Simulation summary

SrAs2Se2S2 in No. 1 was studied in PET-OMAD-S (machine-learned potential), where its Voigt–Reuss–Hill shear modulus equals 9.01 GPa, its Hill Young's modulus E_H equals 23.81 GPa, its highest Gamma-point phonon wavenumber of the calculated cell equals 357.8 cm^-1, its mixing enthalpy with respect to P1 SrAs2S4 and P1 SrAs2Se4 equals -3.842 meV atom⁻¹, its ν (Hill average) equals 0.322 and its polycrystalline longitudinal sound velocity equals 2.893 km/s.
Within PET-OMat-S (machine-learned potential), Co2Al3 in No. 139 is found to have a Voigt–Reuss–Hill shear modulus of 67.76 GPa, a Hill Young's modulus E_H of 175.8 GPa, a C11 of 187.3 GPa, a C12 of 148.5 GPa, a C13 of 110.4 GPa and a C33 of 191.3 GPa.
Within PBEsol, ScInAl2N4 in No. 12 is found to have a Voigt–Reuss–Hill shear modulus of 145.1 GPa, a Hill Young's modulus E_H of 357.7 GPa, a ν (Hill average) of 0.233, a polycrystalline longitudinal sound velocity of 8.661 km/s and a speed of sound (shear waves, polycrystal) of 5.111 km/s.
Within EAM (force field), Co4Ni6CuAg in No. 139 is found to have a Voigt–Reuss–Hill shear modulus of 55.86 GPa, a Hill Young's modulus E_H of 148.2 GPa, a highest Gamma-point phonon wavenumber of the calculated cell of 302.9 cm^-1, a mixing enthalpy with respect to P4/mmm Co2Ni3Cu and P4/mmm Co2Ni3Ag of 8.722 meV atom⁻¹, a ν (Hill average) of 0.327 and a polycrystalline longitudinal sound velocity of 4.917 km/s.
Ba2MgTeO6 in Fm-3m was studied in PBEsol, where its Voigt–Reuss–Hill shear modulus equals 80.02 GPa, its Hill Young's modulus E_H equals 197.9 GPa, its C11 equals 206.3 GPa, its C12 equals 84.81 GPa, its C44 equals 96.24 GPa and its ν (Hill average) equals 0.237.
MoAuSe4 in No. 10 was studied in SevenNet-0 (machine-learned potential), where its Voigt–Reuss–Hill shear modulus equals 14.19 GPa, its Hill Young's modulus E_H equals 37.63 GPa, its highest Gamma-point phonon wavenumber of the calculated cell equals 215.5 cm^-1, its ν (Hill average) equals 0.326, its polycrystalline longitudinal sound velocity equals 2.791 km/s and its speed of sound (shear waves, polycrystal) equals 1.418 km/s.
Within PET-OMat-S (machine-learned potential), LaScCu2 in P4/mmm is found to have a Voigt–Reuss–Hill shear modulus of 23.17 GPa, a Hill Young's modulus E_H of 62.18 GPa, a C11 of 80.09 GPa, a C12 of 52.82 GPa, a C13 of 55.05 GPa and a C33 of 113.2 GPa.
Within PET-OMAD-S (machine-learned potential), LiLaAg2 in R-3m is found to have a Voigt–Reuss–Hill shear modulus of 14.66 GPa, a Hill Young's modulus E_H of 40.02 GPa, a C11 of 66.75 GPa, a C12 of 41.08 GPa, a C13 of 37.41 GPa and a C33 of 79.00 GPa.
Mg3Rh2Ni in No. 65 was studied in PET-OMat-S (machine-learned potential), where its Voigt–Reuss–Hill shear modulus equals 54.96 GPa, its Hill Young's modulus E_H equals 140.6 GPa, its ν (Hill average) equals 0.279, its polycrystalline longitudinal sound velocity equals 5.333 km/s, its speed of sound (shear waves, polycrystal) equals 2.954 km/s and its Debye temperature from elastic constants equals 398.8 K.
ZrNbGe2Sb2 in P4mm was studied in PET-MAD-S 1.6 (machine-learned potential), where its Voigt–Reuss–Hill shear modulus equals 79.17 GPa, its Hill Young's modulus E_H equals 186.8 GPa, its C11 equals 162.5 GPa, its C12 equals 69.71 GPa, its C13 equals 47.66 GPa and its C33 equals 222.1 GPa.
NbWAu8 in No. 65 was studied in PET-MAD-S 1.6 (machine-learned potential), where its Voigt–Reuss–Hill shear modulus equals 35.01 GPa, its Hill Young's modulus E_H equals 96.51 GPa, its ν (Hill average) equals 0.378, its polycrystalline longitudinal sound velocity equals 3.185 km/s, its speed of sound (shear waves, polycrystal) equals 1.410 km/s and its Debye temperature from elastic constants equals 182.6 K.
Within PET-OMat-S (machine-learned potential), AgCu2AuSn2 in I4mm is found to have a Voigt–Reuss–Hill shear modulus of 25.98 GPa, a Hill Young's modulus E_H of 70.34 GPa, a C11 of 101.7 GPa, a C12 of 57.99 GPa, a C13 of 71.33 GPa and a C33 of 129.5 GPa.
gallium orthovanadate in No. 216 was studied in PBEsol, where its Voigt–Reuss–Hill shear modulus equals 18.43 GPa, its Hill Young's modulus E_H equals 51.92 GPa, its C11 equals 109.2 GPa, its C12 equals 87.22 GPa and its C44 equals 26.04 GPa.
Cu3VSe3Te in R3m was studied in PET-OMAD-S (machine-learned potential), where its Voigt–Reuss–Hill shear modulus equals 20.69 GPa, its Hill Young's modulus E_H equals 52.59 GPa, its C11 equals 62.39 GPa, its C12 equals 21.94 GPa, its C13 equals 27.35 GPa and its C33 equals 67.08 GPa.
Within r2SCAN, Mg2CdO3 in No. 164 is found to have a Voigt–Reuss–Hill shear modulus of 91.31 GPa, a Hill Young's modulus E_H of 230.2 GPa, a C11 of 283.9 GPa, a C12 of 94.50 GPa and a C13 of 90.47 GPa.
AuTlI2Br2 in No. 15 was studied in rVV10, where its Voigt–Reuss–Hill shear modulus equals 5.73 GPa, its Hill Young's modulus E_H equals 15.53 GPa, its highest Gamma-point phonon wavenumber of the calculated cell equals 197.3 cm^-1, its mixing enthalpy with respect to C2/m AuTlBr4 and C2/m AuTlI4 equals -3.189 meV atom⁻¹ and its ν (Hill average) equals 0.355.